First-principles data

Sc2HfO5 [#15], (10-1) facet, against: GaAs by HSE06, as a correction to r2SCAN (remark: about 0.6 eV less on a face of like energy) => ionization potential from the HSE06 hybrid functional 7.99 eV, electron affinity χ calculated with HSE06 2.15 eV
Ba2NiO4 [#139] by DFT (r2SCAN) => elongation of the equilibrium morphology 1, flatness of the minimum-surface-energy crystal shape 1.88, percentage area of the main crystallographic form in the equilibrium habit 50 %, area-weighted mean surface energy from the Wulff construction 0.52 J/m^2, formation energy E_f of 5 nm NPs -2.016 eV atom⁻¹
Sc2Ni2In [#71] by DFT (r2SCAN) => modulus of elasticity in shear 39 GPa, Young's modulus 103 GPa
Ti7C6N [#71] by DFT (r2SCAN) => theoretical density 4.98 g/cm^3, energy relative to the most stable decomposition products 2 meV/atom, cohesive energy 7.09 eV atom⁻¹, electronic DOS g(E_F) 0.14 per eV per atom